Computed values

[HSEsol+SOC] InPtZn₂ (I4̄m2), with the lattice vectors of PtAu₂In: calculated VBM–CBM gap = 0.00 eV
[PBEsol] gallium tantalate (GaTaO₄) (C2/m): Debye temperature ΘD from the average sound velocity = 444.8 K
[RS-DDH] Br₃ClHgRb₂ (Cm): calculated VBM–CBM gap = 4.31 eV
[MS-PBEl] Ag₃La₄Zn (P4/mmm), pressure: 8 GPa: cell volume per atom = 24.1 Å3/atom
[HISS] Cu₅Ge (C2/m): calculated VBM–CBM gap = 0.00 eV
[HSE06+D3(BJ)] Hf₂Se₃TaTe₃ (P3m1), (0001)-plane biaxial strain: -4.5%, cell clamped out of plane: calculated VBM–CBM gap = 0.00 eV
[PBEsol] Si₂VW (P6̄m2): B0 = 204 GPa
[r2SCAN] Br₆LaRbTl₂ (R3): ΔHf = -1.81 eV per atom